Calculated properties

rev-vdW-DF2 predicts that a cluster of 3 Mg atoms on the clean β-Si3N4(0001) surface (no reaction with the surface) (remark: the same calculation in r2SCAN+rVV10 missed its lab check; an atom lies within the surface; the surface is metastable, as it has a lower form) has an energy difference between heaped or upright and flat-lying structures (former minus latter) of 0.74 eV.